First-principles data

Compound & System & Functional & Remark & out-of-plane IR intensity per cell [km/mol] \\
\hline
fully H-covered Si(111) surface (one terminal H per first-layer Si) & band of the bend of SiH bonded to three Si (10 modes per cell) at the reacting site before the step Si-H* + SiMe3(NMe2) → Si-SiMe3* + HNMe2, A_cell = 1.2 nm² & GGA-PBEsol & not checked against measurements & 0.0 \\
α-cristobalite SiO2(101) with 4.9 single silanols per nm² & band of the O-H stretch of OH bonded to Si (the lower in wavenumber of 2 such; one mode per cell) at the reacting site before the step O-SiH2I* + H2O → O-SiH2(OH)* + HI (earlier: SiH2I2 binds at O-H and loses I as HI), 1.6 nm² cell & GGA-PBEsol & not checked against measurements & 180 \\